Computed values

RhCo3Fe4 (P4/mmm)
functional: r2SCAN
magnetic polarization J: 2.30 T
spin polarisation at the Fermi level: -41 %

Au2Pd5Ni (Pbam)
functional: r2SCAN
magnetic polarization J: 0.19 T
spin polarisation at the Fermi level: -14 %